{"compound": "near-interface V_Si at SiO₂/4H-SiC(11-20)", "system": "in 4H-SiC, d = 6.8 Å from interface 1, site CN = 4 (C)", "method": "HSE06 hybrid DFT", "remark": "one site in one model; this method missed its lab check", "effective Hubbard correlation energy U of the defect at charge -2 [eV]": 0.36, "effective Hubbard correlation energy U of the defect at charge -3 [eV]": 0.47}